Calculated properties

r2SCAN+rVV10 run on hydroxylated (0001) slab of hexagonal La2O3 bearing 10.0 OH per square nanometer of surface, reaction OH* + H2O2 → OOH* + H2O (surface group's replacement), 1.20 nm² cell (remark: the product isn't quite the equation's) finished: d_La-O (new bond, final state) = 2.58 Å